Within RPBE//rev-vdW-DF2, the reaction Cu(cod)* → Cu(cyclo[CH2CH2CHCHCH2CHCHCH])* + H* on Cu(111) (cod: 1,5-cyclooctadiene) (remark: this method puts whole depositions too far uphill) is found to have a ΔE of reaction with adsorbates at infinite separation of 1.00 eV.
Within HSE06 hybrid DFT, a strontium dopant on a hafnium site (SrHf) in m-HfO2 (total magnetization (μB): 2 for q = +2, 1 for q = +1, metastable minimum for q = +2) is found to have a generalised configuration coordinate offset ΔQ between the +2 and +1 charge states of 3.60 amu^½ Å and a largest atom displacement on changing charge state, +2/+1 of 0.22 angstrom.
The reaction Ru(tmm)(CO)3 → Ru(tmm)(CO)2* + CO* (Ru(tmm)(CO)3 = tricarbonyl(trimethylenemethane)ruthenium) at a full inhibitor layer of acetylacetone (enol) (bound by Hacac → C5H7O2* + ½ H2; 2.5 per nm²) on clean Ru(0001) surface (1.57 nm² periodic slab model) was studied in optB88-vdW//r2SCAN+rVV10 (remark: not checked against measurements; the inhibitors move aside, over an unknown barrier), where its E(adsorbed products) − E(separated reactants) equals -2.15 eV.
Within LAK on r2SCAN geometries, a Ga atom (bonded to 5 O; 3.51 Å from the defect) at interstitial H (charge -1; as a hydroxyl; nearest metals In at 2.6 Å, Ga at 2.6 Å, In at 2.8 Å, In at 2.8 Å and In at 3.1 Å) in non-crystalline In-Ga oxide of metal composition In:Ga = 3:1 (remark: such values missed their lab check; a learned potential made the glass; it may ionize in a larger cell; metals trap two of the electrons, and in HSE06 such forms are almost never as stable as charge +1; includes a lasting rearrangement of the glass) is found to have a nuclear quadrupole coupling constant C_Q of ⁷¹Ga of 7.8 MHz.
Within HSE06 hybrid DFT, the copper interstitial (Cu_{i}) in alpha-Al2O3 (charge 0, spin 1/2, about C1 symmetry, nucleus: O with 4 Al at 1.84 to 2.10 Å and 1 Cu at 2.35 Å, 2.1 Å from the atom with the most spin) (remark: this charge is never the stable one) is found to have a ¹⁷O HFC principal value Aii (lowest in magnitude) of -154 MHz, an oxygen-17 hyperfine interaction tensor eigenvalue with the middle absolute value of -154 MHz, an oxygen-17 hyperfine interaction tensor eigenvalue farthest from zero of -196 MHz and a core correction A1c to the ¹⁷O Fermi-contact hyperfine coupling of 8.62 MHz.
the gas-phase dissociative ionization e⁻ + NiPr → iPr + N⁺ + 2 e⁻ (parent molecule: isopropylnitrene) was studied in B2GP-PLYP-D3(BJ)//ωB97X-D3(BJ) (remark: not checked against measurements), where its thermodynamic energy threshold E_thr at 0 K equals 17.50 eV.
the EI fragmentation RuH(CO)3 + e⁻ → [CO]⁺ + RuH(CO)2 + 2e⁻ (gas phase) was studied in r2SCAN-D4//ωB97X-D3(BJ) (remark: not checked against measurements), where its thermodynamic energy threshold E_thr at 0 K equals 15.65 eV.
An In atom (neighbours O at 2.06, 2.07, 2.09, 2.18 and 2.46 Å; nearest metal In at 3.15 Å; 2.09 Å from the defect) at an O vacancy (charge +1; the missing O was bonded to 2 In and 1 Ga; nearest metals In at 2.0 Å, In at 2.1 Å, Ga at 2.3 Å, Ga at 3.5 Å and In at 3.8 Å) in InGaZnO4 (amorphous, quench rate = 270 K/ps) was studied in LAK on r2SCAN geometries (remark: not checked against measurements; a learned potential made the glass; the isotropic part lacks core polarization; this form is never the stable one in HSE06), where its isotropic hyperfine interaction with the indium-115 nucleus equals 170 MHz, its principal ¹¹⁵In hyperfine coupling constant of least magnitude equals 160 MHz, its principal hyperfine parameter Aii of ¹¹⁵In (second largest in magnitude) equals 161 MHz and its principal hyperfine parameter Aii of ¹¹⁵In (largest in magnitude) equals 189 MHz.
Within ωB97M-V/C-PCM//B3LYP-D4, the rupture of the Si–N linkage of Si(NH2)3-NHSiH3, a molecular model of silicon nitride, by F⁻ together with NH4⁺ in aqueous medium (3 extra explicit H2O, [preassociated etchant] = 1 M, associative mechanism) (remark: this method missed its lab check) is found to have a ΔG of the reactant complex vs. separated reactants (25 °C) of 33.1 kJ mol⁻¹, a ΔG‡(TS1) vs. separated reactants (Si–F formation, 25 °C) of 60.7 kJ mol⁻¹, a ΔG(INT1, adduct) at 25 °C relative to separated reactants of 39.6 kJ mol⁻¹, a Gibbs energy ΔG of transition state 2 (transfer of hydrogen) relative to the infinitely separated reactants at 25 °C of 58.2 kJ mol⁻¹, a ΔG(separated reactants → adduct Int2) at 25 °C of 32.5 kJ mol⁻¹ and a Gibbs free energy of the product complex relative to the separated reactants at 25 °C of -39.1 kJ mol⁻¹.
Within r2SCAN+rVV10, polar orthorhombic (Pca21) Hf0.5Zr0.5O2 with Al on 6.25% of the cation sites, Gd on 6.25% of the cation sites and compensating vacancies on 3.12% of the O sites (stress-free, one quasi-random Hf14Zr14Al2Gd2O62 cell, single domain, axis 1 the long one and 3 along the polarization as counted from fluorite) (remark: not checked against measurements; uncertain, as one strain is very soft) is found to have a d31 piezoelectric coefficient of 6.4 pm/V, a d32 piezoelectric coefficient of -4.8 pm/V, a d15 piezoelectric coefficient of -3.6 pm/V and a d24 piezoelectric coefficient of 28.7 pm/V.
A C atom (in C8H12HfNO2; bonded to H and 2 O) of the adsorbed product of the step O-Hf(C5H5)(NMe2)2* + HCOOH → O-Hf(C5H5)(NMe2)(O2CH)* + HNMe2 (earlier: HfCp(NMe2)3 binds at O-H and loses NMe2 as HNMe2) on hydroxylated α-cristobalite SiO2(101) (single silanols, 4.9 OH/nm²) (areal coverage of 0.61 per square nanometer) was studied in r2SCAN ΔSCF on r2SCAN+rVV10 geometries (remark: not checked against measurements; the product may have lower forms), where its initial-state part of the C 1s shift (relative to C bonded to H and 2 O in gaseous HCOOH) equals 0.48 eV.
Within r2SCAN+rVV10, a surface O atom (bonded to 3 Ti; 0.6 Å below the surface's top heavy atom; one of 6 alike) of bare TiO2 anatase (101) surface is found to have a minimum bond distance r_min(O–Ti) of 1.97 angstrom and a longest O-Ti bond distance of 1.99 angstrom.
An O atom (bonded to 3 Hf at 1.95 to 2.19 Å; 2.3 Å from the defect's centre; 3.9 Å into the amorphous HfO2 from the electrode's outer plane) at interstitial O (1.7 Å into the amorphous HfO2 from the electrode's outer plane) in a stack of amorphous HfO2 between TiN(001) electrodes was studied in PBEsol ΔSCF on r2SCAN geometries (remark: atoms' shifts narrowly missed their lab check; one small model of the interface; the stack has a lower, rebuilt form; includes a wider rearrangement of the stack; atoms move off their sites; the shift's zero is unsure by a few tenths of an eV), where its O 1s core-level shift relative to the mean binding energy 3 to 5.5 Å from the metal in defect-free amorphous HfO2 equals -0.61 eV, its initial-state component of the O 1s CLS vs. the mean line in defect-free a-HfO2 at 3–5.5 Å from the metal equals -0.72 eV and its O 1s core-level shift due to final-state effects, taking as reference the mean line 3 to 5.5 Å from the metal in the defect-free amorphous HfO2 layer equals 0.11 eV.
iridium (111) surface, bare before adsorption, with 1.3 × 10¹⁴ S atoms/cm² adsorbed (in-plane supercell area: 0.76 nm2) was studied in r2SCAN+rVV10 (remark: from a provisional projection), where its mean sulfur–iridium ICOHP for added sulfur bound to 3 iridium atoms in a face-centered cubic hollow site equals -3.48 eV and its mean ICOBI bond order of the S–Ir bonds of an fcc-site S adatom bonded to 3 Ir equals 0.56.
One triplet O2 molecule in porous organosilicate glass (SiCOH) with two methyl groups to three Si (modelled as Si27C18O45H54) (at one cell's lowest site, centred 2.64 Å from the nearest atom of the undisturbed glass, closest contact O to H 2.70 Å, at rest) was studied in r2SCAN+rVV10 (remark: the glass is a bond-switching model; the search can miss sites where the gas takes an electron or reacts), where its net Bader charge on the molecule equals -0.02 e, its spin moment on the molecule normalized to the free-molecule value equals 0.99, its molecular bond length d equals 1.225 angstrom, its maximum atomic displacement of the glass equals 0.16 angstrom and its glass strain energy equals 0.01 eV.
diffusion of the As interstitial or interstitialcy along the Σ5 (001) twist grain boundary in diamond-cubic Si (charge 0) was studied in DD-PBE0 (remark: not checked against measurements), where its E_seg vs. the same defect in bulk Si (negative = bound) equals -1.96 eV.
the gas-phase ion-pair formation e⁻ + La(OMe)3 → La(OMe)2⁺ + OCH3⁻ + e⁻ was studied in r2SCAN-D4//ωB97X-D3(BJ) (remark: not checked against measurements), where its thermodynamic energy threshold E_thr at 0 K equals 7.76 eV.
An yttrium dopant on an aluminum site (YAl) in B2 AlRu (space group #221) was studied in DFT (PBEsol) (remark: not checked against measurements), where its ΔE^f (hydrostatic, ΔV/V0 = -1.5%) equals 238 meV, its ΔE^f (hydrostatic, ΔV/V0 = +1.5%) equals -232 meV, its formation energy relative to the unstrained crystal at -2% biaxial strain in the (001) plane equals 347 meV, its formation energy relative to the unstrained crystal at +2% biaxial strain in the (001) plane equals -309 meV, its strain-induced shift in formation energy, uniaxial stress along [100], ε = -1% equals 57 meV and its strain-induced shift in formation energy, uniaxial stress along [100], ε = +1% equals -54 meV.
the dissociation of adsorbed NBN into adsorbed BN and N on Mo(110) was studied in r2SCAN+rVV10//rev-vdW-DF2 (remark: not checked against measurements), where its ΔE of reaction with adsorbates at infinite separation equals -0.27 eV.
the gas-phase reaction cyclo[C(CH3)(SiCl3)CHCHCHCH] → cyclo[C(SiCl3)CHCHCHCH] + CH3 was studied in ωB97M-V//PBE0-D3(BJ) (remark: not checked against measurements), where its reaction enthalpy at 298 K equals 301.2 kJ mol⁻¹.
Within HSE06 hybrid DFT, a Ga DB backed by three N atoms near the interface of SiO2 with the polar faces of Al0.25Ga0.75N (0.6 Å into the Al0.25Ga0.75N from interface 1, the metal face, (0001), of Al0.25Ga0.75N against SiO2, total charge 0, reaction: Ga• + HF → Ga-F + H) (remark: one path at one site in one model; the released atom ends up bonded, not free; an end point may not be fully relaxed; the start is hardly a minimum; more than one step, with one saddle converged; not checked against measurements) is found to have a barrier for the forward reaction of 0.00 eV.
Within r2SCAN meta-GGA, Ca4Ge3Ni4 (space group #63) (r2SCAN-optimized geometry with lattice parameters a < b < c) is found to have a resistivity–mean free path product for transport along a, constant-λ approximation of 11.1 ×10⁻¹⁶ Ω m², a product of bulk resistivity and electron mean free path for current along b, with constant mean free path of 183 ×10⁻¹⁶ Ω m², a ρ₀λ product along c (constant mean free path approximation) of 22.8 ×10⁻¹⁶ Ω m² and a resistivity times electron mean free path (same λ for all states, from the directional mean of the conductivity) of 21.5 ×10⁻¹⁶ Ω m².
Within r2SCAN+rVV10, a shorted capacitor of tetragonal (P4mm) BaTiO3 (001) between SrO-ended SrRuO3(001) electrodes (17 cation planes thick, ending in TiO2, at -2% biaxial strain, cubic perovskite SrRuO3 strained to fit the film, abrupt single-domain model, planes counted from the interface that the polarization points away from) (remark: not checked against measurements) is found to have an average cation Bader charge in cation layer 7 of 2.29 e, an average cation Bader charge in cation layer 8 of 1.56 e, an average cation Bader charge in cation layer 9 of 2.29 e, an average cation Bader charge in cation layer 10 of 1.56 e, an average cation Bader charge in cation layer 11 of 2.29 e and an average cation Bader charge in cation layer 12 of 1.56 e.
Within ωB97M-V//r2SCAN+rVV10, the reaction N-H* + BuCHCH2 → N-(BuCHCH2·H)* (BuCHCH2 = 1-hexene) on amorphous Si3N4 with 4.3 NH2 and 4.3 NH per 100 Å² of surface (1.16 nm² periodic slab model) (remark: not checked against measurements; its edge-sharing tetrahedra may be unusually reactive; one patch of a glass that a learned potential made; the slab has a lower form) is found to have an E(adsorbed products) − E(separated reactants) of -1.12 eV.